Simulation summary

tetragonal TbSF in P4/nmm, #129, holes in the valence band | r2SCAN with spin–orbit coupling | Seebeck coefficient at 900 K (doping 1e+18 per cm³) 702 μV/K | Seebeck coefficient at 900 K (doping 1e+19 per cm³) 504 μV/K | Seebeck coefficient at 900 K (doping 1e+20 per cm³) 313 μV/K | Seebeck coefficient at 900 K (doping 1e+21 per cm³) 159 μV/K
YAgSn in P63mc, electrons | r2SCAN with spin–orbit coupling (remark: The undoped crystal's own electrons and holes change the coefficient by 10 μV/K or more up to 10²¹ per cm³ at 300 K, up to 10²¹ at 600 K and up to 10²¹ at 900 K, and the second set's often at heavier doping and lower temperature too. Those values hang on the overlap, and on giving electrons and holes the same relaxation time. r2SCAN can close a real gap. HSE06 gives these bands no gap) | Seebeck coefficient at 900 K (doping 1e+18 per cm³) -29 μV/K | Seebeck coefficient at 900 K (doping 1e+19 per cm³) -30 μV/K | Seebeck coefficient at 900 K (doping 1e+20 per cm³) -32 μV/K | Seebeck coefficient at 900 K (doping 1e+21 per cm³) -39 μV/K
monoclinic Cu2ZnSiTe2Se2 in C2, #5, electron transport | r2SCAN with spin–orbit coupling (remark: The undoped crystal's own electrons and holes change the coefficient by 10 μV/K or more up to 10¹⁸ per cm³ at 900 K, and the second set's often at heavier doping and lower temperature too. Those values hang on the gap, and on giving electrons and holes the same relaxation time. r2SCAN usually makes a gap too narrow. HSE06 gives these bands a gap of 1.24 eV) | Seebeck coefficient at 900 K (doping 1e+18 per cm³) -364 μV/K | Seebeck coefficient at 900 K (doping 1e+19 per cm³) -333 μV/K | Seebeck coefficient at 900 K (doping 1e+20 per cm³) -173 μV/K
perovskite KZnF3 in Pm-3m, #221, holes in the valence band | HSE06 with spin–orbit coupling | Seebeck coefficient at 900 K (doping 1e+18 per cm³) 805 μV/K | Seebeck coefficient at 900 K (doping 1e+19 per cm³) 607 μV/K | Seebeck coefficient at 900 K (doping 1e+20 per cm³) 408 μV/K | Seebeck coefficient at 900 K (doping 1e+21 per cm³) 210 μV/K
BaAl2GeS6 in P1, holes | r2SCAN with spin–orbit coupling | Seebeck coefficient at 900 K (doping 1e+18 per cm³) 787 μV/K | Seebeck coefficient at 900 K (doping 1e+19 per cm³) 589 μV/K | Seebeck coefficient at 900 K (doping 1e+20 per cm³) 391 μV/K | Seebeck coefficient at 900 K (doping 1e+21 per cm³) 194 μV/K
rhombohedral barium tungsten oxide (Ba3W2O9) in R-3c, #167, electron transport | HSE06 with spin–orbit coupling | Seebeck coefficient at 900 K (doping 1e+18 per cm³) -796 μV/K | Seebeck coefficient at 900 K (doping 1e+19 per cm³) -598 μV/K | Seebeck coefficient at 900 K (doping 1e+20 per cm³) -399 μV/K | Seebeck coefficient at 900 K (doping 1e+21 per cm³) -199 μV/K
LiInSiO4 olivine, electron transport | r2SCAN with spin–orbit coupling | Seebeck coefficient at 900 K (doping 1e+18 per cm³) -526 μV/K | Seebeck coefficient at 900 K (doping 1e+19 per cm³) -329 μV/K | Seebeck coefficient at 900 K (doping 1e+20 per cm³) -150 μV/K
Mg4Te3S in Pmm2, holes | HSE06 with spin–orbit coupling | Seebeck coefficient at 900 K (doping 1e+18 per cm³) 646 μV/K | Seebeck coefficient at 900 K (doping 1e+19 per cm³) 448 μV/K | Seebeck coefficient at 900 K (doping 1e+20 per cm³) 252 μV/K | Seebeck coefficient at 900 K (doping 1e+21 per cm³) 93 μV/K
BaGa2O4 in Ama2, electrons | r2SCAN with spin–orbit coupling | Seebeck coefficient at 900 K (doping 1e+18 per cm³) -517 μV/K | Seebeck coefficient at 900 K (doping 1e+19 per cm³) -320 μV/K | Seebeck coefficient at 900 K (doping 1e+20 per cm³) -142 μV/K
triclinic BaAu2GeSeS3 in P1, #1, electron transport | r2SCAN with spin–orbit coupling (remark: The undoped crystal's own electrons and holes change the coefficient by 10 μV/K or more up to 10¹⁸ per cm³ at 900 K, and the second set's often at heavier doping and lower temperature too. Those values hang on the gap, and on giving electrons and holes the same relaxation time. r2SCAN usually makes a gap too narrow. HSE06 gives these bands a gap of 1.44 eV) | Seebeck coefficient at 900 K (doping 1e+18 per cm³) -561 μV/K | Seebeck coefficient at 900 K (doping 1e+19 per cm³) -380 μV/K | Seebeck coefficient at 900 K (doping 1e+20 per cm³) -201 μV/K | Seebeck coefficient at 900 K (doping 1e+21 per cm³) -78 μV/K
Cs2LiY(BH4)6 in Fm-3, electrons | HSE06 with spin–orbit coupling | Seebeck coefficient at 900 K (doping 1e+18 per cm³) -784 μV/K | Seebeck coefficient at 900 K (doping 1e+19 per cm³) -586 μV/K | Seebeck coefficient at 900 K (doping 1e+20 per cm³) -387 μV/K | Seebeck coefficient at 900 K (doping 1e+21 per cm³) -190 μV/K
orthorhombic Ba-Sr-Sn compound BaSrSn in Pnma, #62, electron transport | HSE06 with spin–orbit coupling | Seebeck coefficient at 900 K (doping 1e+18 per cm³) -95 μV/K | Seebeck coefficient at 900 K (doping 1e+19 per cm³) -202 μV/K | Seebeck coefficient at 900 K (doping 1e+20 per cm³) -204 μV/K | Seebeck coefficient at 900 K (doping 1e+21 per cm³) -87 μV/K
orthorhombic Na2S·5H2O in Cmcm, #63, holes in the valence band | HSE06 with spin–orbit coupling (remark: The holes are so heavy that they may hop rather than move in bands, which the calculation assumes) | Seebeck coefficient at 900 K (doping 1e+18 per cm³) 848 μV/K | Seebeck coefficient at 900 K (doping 1e+19 per cm³) 650 μV/K | Seebeck coefficient at 900 K (doping 1e+20 per cm³) 451 μV/K | Seebeck coefficient at 900 K (doping 1e+21 per cm³) 252 μV/K
orthorhombic AgGaTeSe in I212121, #24, electron transport | r2SCAN with spin–orbit coupling (remark: The undoped crystal's own electrons and holes change the coefficient by 10 μV/K or more up to 10¹⁸ per cm³ at 900 K, and the second set's often at heavier doping and lower temperature too. Those values hang on the gap, and on giving electrons and holes the same relaxation time. r2SCAN usually makes a gap too narrow. HSE06 gives these bands a gap of 1.18 eV) | Seebeck coefficient at 900 K (doping 1e+18 per cm³) -336 μV/K | Seebeck coefficient at 900 K (doping 1e+19 per cm³) -173 μV/K | Seebeck coefficient at 900 K (doping 1e+20 per cm³) -77 μV/K
orthorhombic nickel phosphide (NiP) in Pbca, #61, electron transport | HSE06 with spin–orbit coupling | Seebeck coefficient at 900 K (doping 1e+18 per cm³) -5 μV/K | Seebeck coefficient at 900 K (doping 1e+19 per cm³) -5 μV/K | Seebeck coefficient at 900 K (doping 1e+20 per cm³) -6 μV/K | Seebeck coefficient at 900 K (doping 1e+21 per cm³) -14 μV/K
rhombohedral indium molybdenum oxide (In6MoO12) in R-3, #148, electron transport | HSE06 with spin–orbit coupling | Seebeck coefficient at 900 K (doping 1e+18 per cm³) -799 μV/K | Seebeck coefficient at 900 K (doping 1e+19 per cm³) -601 μV/K | Seebeck coefficient at 900 K (doping 1e+20 per cm³) -402 μV/K | Seebeck coefficient at 900 K (doping 1e+21 per cm³) -202 μV/K
rhombohedral Mg3TeO6 in R-3, #148, electron transport | HSE06 with spin–orbit coupling | Seebeck coefficient at 900 K (doping 1e+18 per cm³) -530 μV/K | Seebeck coefficient at 900 K (doping 1e+19 per cm³) -333 μV/K | Seebeck coefficient at 900 K (doping 1e+20 per cm³) -152 μV/K
Ag2MgSiSe4 in I-42m, holes | r2SCAN with spin–orbit coupling | Seebeck coefficient at 900 K (doping 1e+18 per cm³) 750 μV/K | Seebeck coefficient at 900 K (doping 1e+19 per cm³) 560 μV/K | Seebeck coefficient at 900 K (doping 1e+20 per cm³) 362 μV/K | Seebeck coefficient at 900 K (doping 1e+21 per cm³) 174 μV/K
δ-WO3, electron transport | r2SCAN with spin–orbit coupling | Seebeck coefficient at 900 K (doping 1e+18 per cm³) -664 μV/K | Seebeck coefficient at 900 K (doping 1e+19 per cm³) -466 μV/K | Seebeck coefficient at 900 K (doping 1e+20 per cm³) -269 μV/K | Seebeck coefficient at 900 K (doping 1e+21 per cm³) -95 μV/K
hexagonal lanthanum zinc aluminum sulfide (La3ZnAlS7) in P63, #173, electron transport | HSE06 with spin–orbit coupling | Seebeck coefficient at 900 K (doping 1e+18 per cm³) -692 μV/K | Seebeck coefficient at 900 K (doping 1e+19 per cm³) -493 μV/K | Seebeck coefficient at 900 K (doping 1e+20 per cm³) -296 μV/K | Seebeck coefficient at 900 K (doping 1e+21 per cm³) -109 μV/K
Sb2O3 in Pccn, electrons | HSE06 with spin–orbit coupling | Seebeck coefficient at 900 K (doping 1e+18 per cm³) -620 μV/K | Seebeck coefficient at 900 K (doping 1e+19 per cm³) -422 μV/K | Seebeck coefficient at 900 K (doping 1e+20 per cm³) -234 μV/K | Seebeck coefficient at 900 K (doping 1e+21 per cm³) -94 μV/K
trigonal Ca3Al3NbSi2O14 in P321, #150, holes in the valence band | HSE06 with spin–orbit coupling (remark: The holes are so heavy that they may hop rather than move in bands, which the calculation assumes) | Seebeck coefficient at 900 K (doping 1e+18 per cm³) 845 μV/K | Seebeck coefficient at 900 K (doping 1e+19 per cm³) 647 μV/K | Seebeck coefficient at 900 K (doping 1e+20 per cm³) 448 μV/K | Seebeck coefficient at 900 K (doping 1e+21 per cm³) 250 μV/K
tetragonal Ba3SiS5 in I4/mcm, #140, electron transport | r2SCAN with spin–orbit coupling | Seebeck coefficient at 900 K (doping 1e+18 per cm³) -695 μV/K | Seebeck coefficient at 900 K (doping 1e+19 per cm³) -497 μV/K | Seebeck coefficient at 900 K (doping 1e+20 per cm³) -303 μV/K | Seebeck coefficient at 900 K (doping 1e+21 per cm³) -124 μV/K
triclinic TlC3H2S in P-1, #2, electron transport | HSE06 with spin–orbit coupling | Seebeck coefficient at 900 K (doping 1e+18 per cm³) -683 μV/K | Seebeck coefficient at 900 K (doping 1e+19 per cm³) -485 μV/K | Seebeck coefficient at 900 K (doping 1e+20 per cm³) -295 μV/K | Seebeck coefficient at 900 K (doping 1e+21 per cm³) -126 μV/K
monoclinic potassium lithium vanadium oxide (K2LiVO4) in C2/m, #12, holes in the valence band | r2SCAN with spin–orbit coupling (remark: The holes are so heavy that they may hop rather than move in bands, which the calculation assumes) | Seebeck coefficient at 900 K (doping 1e+18 per cm³) 902 μV/K | Seebeck coefficient at 900 K (doping 1e+19 per cm³) 703 μV/K | Seebeck coefficient at 900 K (doping 1e+20 per cm³) 505 μV/K | Seebeck coefficient at 900 K (doping 1e+21 per cm³) 308 μV/K
monoclinic KYSiS4 in P21, #4, holes in the valence band | HSE06 with spin–orbit coupling | Seebeck coefficient at 900 K (doping 1e+18 per cm³) 775 μV/K | Seebeck coefficient at 900 K (doping 1e+19 per cm³) 576 μV/K | Seebeck coefficient at 900 K (doping 1e+20 per cm³) 378 μV/K | Seebeck coefficient at 900 K (doping 1e+21 per cm³) 184 μV/K
rhombohedral barium zinc chromium oxide (BaZnCr2O8) in R-3, #148, electron transport | HSE06 with spin–orbit coupling (remark: The electrons are so heavy that they may hop rather than move in bands, which the calculation assumes) | Seebeck coefficient at 900 K (doping 1e+18 per cm³) -842 μV/K | Seebeck coefficient at 900 K (doping 1e+19 per cm³) -644 μV/K | Seebeck coefficient at 900 K (doping 1e+20 per cm³) -445 μV/K | Seebeck coefficient at 900 K (doping 1e+21 per cm³) -247 μV/K
MgGeO3 ilmenite, holes in the valence band | HSE06 with spin–orbit coupling | Seebeck coefficient at 900 K (doping 1e+18 per cm³) 895 μV/K | Seebeck coefficient at 900 K (doping 1e+19 per cm³) 696 μV/K | Seebeck coefficient at 900 K (doping 1e+20 per cm³) 498 μV/K | Seebeck coefficient at 900 K (doping 1e+21 per cm³) 302 μV/K
cubic ordered MgSe0.75S0.25 in Pm-3m, #221, electron transport | HSE06 with spin–orbit coupling | Seebeck coefficient at 900 K (doping 1e+18 per cm³) -534 μV/K | Seebeck coefficient at 900 K (doping 1e+19 per cm³) -341 μV/K | Seebeck coefficient at 900 K (doping 1e+20 per cm³) -178 μV/K
monoclinic Ba2GeAs2 in P21/c, #14, electron transport | HSE06 with spin–orbit coupling | Seebeck coefficient at 900 K (doping 1e+18 per cm³) -490 μV/K | Seebeck coefficient at 900 K (doping 1e+19 per cm³) -456 μV/K | Seebeck coefficient at 900 K (doping 1e+20 per cm³) -262 μV/K | Seebeck coefficient at 900 K (doping 1e+21 per cm³) -76 μV/K
Cu2MgSnTe4 in I-4, holes | HSE06 with spin–orbit coupling | Seebeck coefficient at 900 K (doping 1e+18 per cm³) 20 μV/K | Seebeck coefficient at 900 K (doping 1e+19 per cm³) 350 μV/K | Seebeck coefficient at 900 K (doping 1e+20 per cm³) 224 μV/K | Seebeck coefficient at 900 K (doping 1e+21 per cm³) 89 μV/K
tetragonal rubidium palladium hydride (Rb3PdH5) in P4/mbm, #127, electron transport | HSE06 with spin–orbit coupling | Seebeck coefficient at 900 K (doping 1e+18 per cm³) -770 μV/K | Seebeck coefficient at 900 K (doping 1e+19 per cm³) -571 μV/K | Seebeck coefficient at 900 K (doping 1e+20 per cm³) -373 μV/K | Seebeck coefficient at 900 K (doping 1e+21 per cm³) -178 μV/K